First-principles data

With DFT (r2SCAN), we obtain for a neutral Zn vacancy in Nb4Ru5Zn (P4/mmm) (40-atom cell) an average outward movement of the atoms coordinating the defect site of -0.022 Å and a displacement d_max of the most displaced host atom of 0.089 Å. Calculations on neutral Pt on the Fe site in Pt2FeTa (P4/mmm) (32-atom cell) with DFT-PBEsol yield an average outward movement of the atoms coordinating the defect site of 0.047 Å and a displacement d_max of the most displaced host atom of 0.070 Å. With DFT (r2SCAN), we obtain for a neutral missing Se atom (site 2 of 5) in ordered PbCd3Se2.5Te1.5 (P1) (32-atom cell) an average outward movement of the atoms coordinating the defect site of -0.175 Å and a displacement d_max of the most displaced host atom of 0.786 Å. Calculations on a neutral Ta-on-Ge antisite in Ta4AlGe (I422) (24-atom cell) with DFT (r2SCAN) yield an average outward movement of the atoms coordinating the defect site of 0.041 Å and a displacement d_max of the most displaced host atom of 0.054 Å. Calculations on neutral Zn on the Y site (14-fold site) in BiZn2Y5 (I4/mcm) (32-atom cell) with DFT (r2SCAN) yield an average outward movement of the atoms coordinating the defect site of -0.042 Å and a displacement d_max of the most displaced host atom of 0.124 Å. Calculations on a neutral In vacancy in VNi6In (P4/mmm) (32-atom cell) with DFT (r2SCAN) yield an average outward movement of the atoms coordinating the defect site of -0.091 Å and a displacement d_max of the most displaced host atom of 0.160 Å. With DFT (r2SCAN), we obtain for a neutral missing Si atom in InLa2Si2 (P4/mbm) (30-atom cell) an average outward movement of the atoms coordinating the defect site of 0.058 Å and a displacement d_max of the most displaced host atom of 0.069 Å. With DFT (r2SCAN), we obtain for a neutral missing Mg atom (next to 8 Mg) in Sc3Mg5 (I4/mmm) (32-atom cell) an average outward movement of the atoms coordinating the defect site of -0.176 Å and a displacement d_max of the most displaced host atom of 0.194 Å. Calculations on a neutral Pt-on-Se antisite (site 7 of 9) in Pt5Se9Te (P1) (30-atom cell) with r2SCAN+rVV10 yield an average outward movement of the atoms coordinating the defect site of -0.049 Å and a displacement d_max of the most displaced host atom of 0.156 Å. With DFT (r2SCAN), we obtain for a neutral P vacancy (site 4 of 8) in In3Ga2Al3P8 (Pm) (32-atom cell) an average outward movement of the atoms coordinating the defect site of -0.120 Å and a displacement d_max of the most displaced host atom of 0.392 Å. With DFT (r2SCAN), we obtain for a neutral missing Sr atom in Sn4InSr (Immm) (24-atom cell) an average outward movement of the atoms coordinating the defect site of -0.051 Å and a displacement d_max of the most displaced host atom of 0.146 Å. With DFT (r2SCAN), we obtain for a neutral missing Zn atom in ZnZr2N (P63/mmc) (32-atom cell) an average outward movement of the atoms coordinating the defect site of -0.018 Å and a displacement d_max of the most displaced host atom of 0.129 Å. Calculations on a neutral missing Pb atom (site 3 of 4) in Pb7SSe4Te2 (C2/m) (42-atom cell) with DFT (r2SCAN) yield an average outward movement of the atoms coordinating the defect site of 0.034 Å and a displacement d_max of the most displaced host atom of 0.165 Å. With DFT (r2SCAN), we obtain for a neutral missing N atom in Ca3GeN (Pm-3m) (35-atom cell) an average outward movement of the atoms coordinating the defect site of 0.165 Å and a displacement d_max of the most displaced host atom of 0.166 Å. With DFT (r2SCAN), we obtain for a neutral missing Al atom (site 2 of 2) in Sn3Al2Zn3N8 (Pm) (32-atom cell) an average outward movement of the atoms coordinating the defect site of 0.373 Å and a displacement d_max of the most displaced host atom of 0.644 Å. Calculations on a neutral missing As atom in SnSi2As4 (P-42m) (28-atom cell) with DFT (r2SCAN) yield an average outward movement of the atoms coordinating the defect site of -0.434 Å and a displacement d_max of the most displaced host atom of 1.345 Å. With DFT (r2SCAN), we obtain for a neutral Ni vacancy in NiPS (Pca21) (24-atom cell) an average outward movement of the atoms coordinating the defect site of 0.018 Å and a displacement d_max of the most displaced host atom of 0.074 Å. With DFT (r2SCAN), we obtain for neutral Hf on the Ir site in Al3IrHf2 (R-3m) (24-atom cell) an average outward movement of the atoms coordinating the defect site of 0.089 Å and a displacement d_max of the most displaced host atom of 0.090 Å. With DFT (r2SCAN), we obtain for neutral Sc on the In site in In2Sc3YN6 (P2/m) (24-atom cell) an average outward movement of the atoms coordinating the defect site of -0.046 Å and a displacement d_max of the most displaced host atom of 0.076 Å. Calculations on a neutral missing vanadium atom (site 1 of 2) in V3WTa2C6 (C2/m) (24-atom cell) with DFT (r2SCAN) yield an average outward movement of the atoms coordinating the defect site of 0.029 Å and a displacement d_max of the most displaced host atom of 0.110 Å. With DFT (r2SCAN), we obtain for neutral Co on the Zr site in Co3ZrSc2 (P-3m1) (36-atom cell) an average outward movement of the atoms coordinating the defect site of -0.124 Å and a displacement d_max of the most displaced host atom of 0.158 Å. With DFT (r2SCAN), we obtain for a neutral missing Zr atom (site 1 of 3) in Zr4Hf2CN5 (Pmmm) (48-atom cell) an average outward movement of the atoms coordinating the defect site of 0.080 Å and a displacement d_max of the most displaced host atom of 0.097 Å. Calculations on a neutral missing Nb atom in NbZrSb (Pnma) (24-atom cell) with DFT (r2SCAN) yield an average outward movement of the atoms coordinating the defect site of -0.083 Å and a displacement d_max of the most displaced host atom of 0.150 Å. With DFT (r2SCAN), we obtain for neutral Cu on the In site in In2Cu9Ti (C2/m) (36-atom cell) an average outward movement of the atoms coordinating the defect site of -0.076 Å and a displacement d_max of the most displaced host atom of 0.478 Å.